Calculated properties

crystal	symmetry	case	theory	remark	theoretical band-gap energy [eV]	experiment
ceria (CeO2)	-	-	r2SCAN+D4	-	2.22	band gap 3.2 eV (approximate value)
monoclinic ZrMoSe4	Cm, #8	freestanding sheet, 1-layer	HSE03	-	0.64	-
hexagonal NbAu2	P6/mmm, #191	(11-20) face, d_slab = 6.9 Å	HSE06 hybrid DFT	-	0.00	-
monoclinic Sb2Te3 (antimony telluride)	C2/m, #12	-	DFT-LDA	doubtful: the gap is so narrow that the bands may be crossed or inverted	0.12	Sb2Te3 (rhombohedral, R-3m): band gap 0.3 eV